Simulation summary

[LAK on r2SCAN geometries] amorphous InGaZnO4 (cooled at 3 K/ps), O atom (bonded to 2 In, 1 Ga and 1 Zn; 3.86 Å from the defect) (the higher in coupling of 2 such) at interstitial H (charge +1; as a hydroxyl; nearest metals Ga at 2.3 Å, Ga at 2.4 Å, In at 2.6 Å, Ga at 3.0 Å and Ga at 3.0 Å) (remark: such values missed their lab check; a learned potential made the glass; the sign means little, as η is near 1): ¹⁷O quadrupolar coupling constant C_Q = 2.29 MHz